Computed values

the reaction TiNI* → TiN* + I* on N/Ti-terminated TiN(100)
functional: harmonic transition-state theory on optB88-vdW//rev-vdW-DF2
remark: the same calculation in rev-vdW-DF2 missed its lab check on barriers; no saddle was found on the path
log10 of the forward rate constant in s⁻¹ (200 °C): 2.3
log10 of the forward rate constant in s⁻¹ (300 °C): 4.2
log10 of the forward rate constant in s⁻¹ (400 °C): 5.6
log10 of the backward rate constant in s⁻¹ (300 °C, per site at unit coverages): 12.5

an adlayer of TiCp on Si-terminated TiSi(210) (axes b < c < a), 1.95 nm² cell
functional: RPBE//rev-vdW-DF2
remark: not checked against measurements; at best metastable in rev-vdW-DF2
mean formation energy per adsorbate (4.6 per nm², against Ti(s), CH4(g) and H2(g)): 6.40 eV

fifth intermediate in the aqueous cleavage of the Si-N bond of Si(NH2)2F-NHSiH3 (a cluster model of silicon nitride) by water (helped by H2PO4⁻), 3 further explicit waters, etchant at 1 mol/L, associative path; at this point: adduct
functional: ωB97M-V/SMD//B3LYP-D4
Si-N Wiberg bond order (bond to the leaving group): 0.67
intrinsic atomic orbital charge on the central Si: 1.81 e
intrinsic atomic orbital charge on the leaving N: -1.20 e

hydroxylated monoclinic ZrO2(-111), with 4.5 bridging OH per nm², reaction [C6H6N]* + MoCl5 → Cl* + [C6H6N]MoCl4* at a full inhibitor layer of aniline (bound by aniline + OH* → C6H6N* + H2O; 2.3 per nm²), 1.33 nm² cell
functional: optB88-vdW//r2SCAN+rVV10
remark: not checked against measurements; in the adsorbed product the ligand only bridges to the surface
reaction energy (from the separated reactants to the adsorbed products): -1.90 eV